{"formula": "MgTaRh₂ intermetallic", "sg": "P4/mmm, no. 123", "case": "(110) surface plane, 10.7 Å film", "xc": "HSE06", "remark": "doubtful: it includes the strain energy of another functional's geometry", "surface energy γ [J/m^2]": 1.89}
{"formula": "CuPS", "sg": "Pnma", "case": "(010) surface, 8.8 Å film", "xc": "r2SCAN+rVV10", "surface energy γ [J/m^2]": 0.70}
{"formula": "CaPb4S5", "sg": "Immm", "case": "(100) surface, 8.3 Å film", "xc": "r2SCAN", "surface energy γ [J/m^2]": 0.43}
{"formula": "LiTaO2", "sg": "P63/mmc", "case": "(11-20) surface, 5.8 Å film", "xc": "r2SCAN", "surface energy γ [J/m^2]": 2.38}
{"formula": "Cd₅S₂Se₃(11-20)", "sg": "R3m, no. 160", "case": "6.3 Å film", "xc": "HSE06", "surface energy γ [J/m^2]": 0.36}
{"formula": "AlZnSbTe(11-20)", "sg": "R3m, no. 160", "case": "4.3 Å film", "xc": "LDA", "remark": "doubtful: it includes the strain energy of another functional's geometry", "surface energy γ [J/m^2]": 0.53}
{"formula": "Ta₄Ru intermetallic", "sg": "I4/m, no. 87", "case": "(110) surface plane, 5.1 Å film", "xc": "r2SCAN+D3(BJ)-ATM", "surface energy γ [J/m^2]": 3.65}
{"formula": "Pd3Ni4", "sg": "R3m", "case": "(11-20) surface, 5.2 Å film", "xc": "r2SCAN", "surface energy γ [J/m^2]": 1.89}
{"formula": "Y₅SiSe₄(100)", "sg": "I4/m, no. 87", "case": "4.5 Å film", "xc": "PBEsol", "surface energy γ [J/m^2]": 1.04}
{"formula": "Ba₂Se₃ (barium selenide)", "sg": "P-1, no. 2", "case": "(010) surface plane, 4.9 Å film", "xc": "r2SCAN+SOC", "remark": "doubtful: it includes the strain energy of another functional's geometry", "surface energy γ [J/m^2]": 0.51}
{"formula": "Y2Zr2N3", "sg": "C2/m", "case": "(001) surface, 16.6 Å film", "xc": "PET-OMat-S (machine-learned potential)", "surface energy γ [J/m^2]": 1.26}
{"formula": "GdScSi", "sg": "I4/mmm", "case": "(100) surface, 4.2 Å film", "xc": "r2SCAN", "remark": "doubtful: it includes the strain energy of another functional's geometry", "surface energy γ [J/m^2]": 1.22}
{"formula": "NbWMo2", "sg": "F-43m", "case": "(110) surface, 9.0 Å film", "xc": "HISS", "remark": "doubtful: it includes the strain energy of another functional's geometry", "surface energy γ [J/m^2]": 3.43}
{"formula": "Zr₆IrCu₅ intermetallic", "sg": "Cmmm, no. 65", "case": "(010) surface plane, 6.8 Å film", "xc": "PET-OMat-S (machine-learned potential)", "remark": "doubtful: the cells may differ in a second way, such as a distortion that only some of them made, so their differences needn't come from the stated change", "surface energy γ [J/m^2]": 1.53}
{"formula": "BeAg₂SnS₄ (beryllium silver tin sulfide)", "sg": "I-4, no. 82", "case": "(100) surface plane, 14.1 Å film", "xc": "PBEsol", "surface energy γ [J/m^2]": 0.72}
{"formula": "SrCa₄S₅ (strontium calcium sulfide)", "sg": "C2/m, no. 12", "case": "(110) surface plane, 11.4 Å film", "xc": "PET-MAD-S 1.6+D3(BJ) (machine-learned potential)", "surface energy γ [J/m^2]": 1.32}
{"formula": "KHBr₂(11-20)", "sg": "P6₃/mmc, no. 194", "case": "12.8 Å film", "xc": "HSE06", "surface energy γ [J/m^2]": 0.10}
{"formula": "Au₂GaSn₂ intermetallic", "sg": "Cmc2₁, no. 36", "case": "(110) surface plane, 8.1 Å film", "xc": "r2SCAN", "surface energy γ [J/m^2]": 0.58}
{"formula": "Nb₂Pd intermetallic", "sg": "Fmmm, no. 69", "case": "(100) surface plane, 5.4 Å film", "xc": "r2SCAN", "surface energy γ [J/m^2]": 2.37}
{"formula": "NiAg₈ intermetallic", "sg": "I4/mmm, no. 139", "case": "(110) surface plane, 18.0 Å film", "xc": "BEEF-vdW", "remark": "doubtful: it includes the strain energy of another functional's geometry", "surface energy γ [J/m^2]": 0.79}
{"formula": "Ag2TlAsS4", "sg": "I222", "case": "(010) surface, 10.1 Å film", "xc": "PBEsol", "surface energy γ [J/m^2]": 0.17}
{"formula": "InAl₃N₄ (indium aluminum nitride)", "sg": "R3m, no. 160", "case": "(11-20) surface plane, 6.4 Å film", "xc": "HSE06", "surface energy γ [J/m^2]": 1.82}
{"formula": "Mg3Rh2Cu", "sg": "P4/mmm", "case": "(101) surface, 11.9 Å film", "xc": "r2SCAN", "surface energy γ [J/m^2]": 1.71}
{"formula": "CaBi intermetallic", "sg": "P6₃/mmc, no. 194", "case": "(10-10) surface plane, 4.2 Å film", "xc": "r2SCAN", "surface energy γ [J/m^2]": 0.54}